Computed values

Calculations on the neutral Va_Br defect (3-fold site) in SrClBr (space group No. 6) (24-atom host supercell) with r2SCAN yield an average outward displacement of the defect's nearest neighbors of -0.054 Å and a largest displacement magnitude among host-lattice atoms of 0.094 Å.

With PBEsol, we obtain for the (001) facet of NiCo (space group No. 12) (7.5 Å slab) a γ_surf of 2.64 J/m^2.